Computed values

Calculations on wurtzite GaN with B on 12.5% of the cation sites (stress-free, one quasi-random Ga42B6N48 cell, single domain) with HSE (remark: the same calculation in r2SCAN+rVV10 missed its lab check) yield a piezoelectric constant d31 of -0.8 pm/V and a piezoelectric constant d15 of -1.8 pm/V.